rev-vdW-DF2 predicts that SiH3F adsorbed on silicon-terminated ZrSi2(021) (lattice axes c < a < b) has a shortest bond from adsorbate Si to surface Zr of 3.30 Å, a shortest bond from adsorbate H to surface Zr of 2.08 Å, a F-Si bond length within the adsorbate of 1.62 Å and a longest Si-H bond length within the adsorbate of 1.53 Å.